rev-vdW-DF2 predicts that OH incorporated substitutionally on the sulfur sublattice of a free-standing GaS monolayer (remark: a lower bound, as the guest's own compounds aren't counted; not checked against measurements) has a zero-charge formation energy under gallium-rich conditions, with oxygen from O₂ gas and hydrogen from H₂ gas of -1.64 eV and a zero-charge formation energy under sulfur-rich conditions, with oxygen from O₂ gas and hydrogen from H₂ gas of -0.36 eV.